Within r²SCAN+rVV10 with HSE06 band edges, hexagonal CuAlO₂(112̄0) on a monoclinic Ta₂O₅(100) substrate is found to have a VBO (film relative to the substrate) of 2.80 eV and a CBO (film relative to the substrate) of 1.61 eV.

MgNi on an a-HfO₂ substrate was studied in r²SCAN with HSE06 band edges (remark: a learned potential made the glass; doubtful), where its Schottky barrier Φp equals 4.453 eV.

Within DFT (r2SCAN), Ti in place of W at the interface of WSi2(110) on Si(001) (1.12×10¹⁴ per cm²) (remark: another sort of site lies lower; an idealized interface; this method failed its lab check) is found to have a Schottky barrier height for electrons, φBn of 0.58 eV and a Schottky barrier height to p-type material, φBp of 0.20 eV.

orthorhombic CaAg(010) on trigonal SrSb₂O₆(101̄2) was studied in r²SCAN+rVV10 (remark: this method failed a lab check: work of separation), where its separation work equals 2.37 J/m².

delafossite PtCoO₂(0001) on tetragonal LaCuOS(001) was studied in r²SCAN+rVV10 (remark: this method failed a lab check: work of separation), where its separation work equals 2.64 J/m².

monolayer PdSe2 on Pb(111) was studied in r²SCAN+rVV10 with HSE06 band edges (remark: this method failed a lab check: a barrier's change between two contacts, against spectra), where its Schottky barrier Φn equals 0.681 eV and its Schottky barrier Φp equals 1.564 eV.

Within r²SCAN+rVV10, rhombohedral Al₂O₃(0001) on rhombohedral Tl₂O(0001) is found to have a separation work of 0.62 J/m², a shortest interatomic distance across the interface of 2.75 Å and an interface dipole Δ of -0.22 eV.

1L-ZrS₂ supported on TiSe₂ was studied in r²SCAN+rVV10, where its unrelaxed work of separation W_sep equals 0.246 J/m², its monolayer–substrate separation equals 3.32 Å, its work function Φ of the contact equals 5.515 eV and its vacuum-level shift ΔE_vac upon sheet adsorption equals 0.025 eV.

1L-W₀.₅Mo₀.₅S₂/1L-HfSSe was studied in r²SCAN+rVV10 with HSE06 band edges (remark: this method failed a lab check: barrier for holes), where its VBO (bottom layer relative to the top layer) equals -0.127 eV.

1L-GaSe supported on Mg(101̄0) was studied in r²SCAN+rVV10 with HSE06 band edges (remark: this method failed a lab check: a barrier's change between two contacts, against spectra), where its Schottky barrier Φn equals 0.448 eV and its Schottky barrier Φp equals 2.54 eV.

Within r²SCAN+rVV10, cubic Ge(100) on tetragonal ZnSnAs₂(100), fit 3 is found to have a separation work of 1.21 J/m², a shortest interatomic distance across the interface of 2.48 Å and an interface dipole Δ of -0.23 eV.

1L-MoSi₂N₄/1L-PtTeS was studied in HSE06 with r²SCAN's spin-orbit shift, where its computed band gap of the bottom layer equals 1.230 eV and its computed band gap of the top layer equals 2.396 eV.